Simulation summary

Within PET-OMat-S (machine-learned potential), Cu4Ni2Sn3Sb3 in R32 (+2% biaxial strain in the (11-20) plane) (remark: without LO-TO splitting) is found to have a highest-frequency Γ mode without LO–TO splitting of 213 1/cm.